First-principles data

DFT (r2SCAN) gives an O atom (bonded to 1 In, 1 Ga and 1 Zn; 3.09 Å from the defect) at an O vacancy (charge 0; the missing O was bonded to 2 In and 2 Ga; nearest metals In at 1.6 Å, Ga at 2.0 Å, Ga at 2.4 Å, In at 2.6 Å and Zn at 2.9 Å) in amorphous InGaZnO4 (remark: such values missed their lab check; a learned potential made the glass) a quadrupole coupling C_Q of ¹⁷O of 4.11 MHz and a field-gradient asymmetry η of 0.65.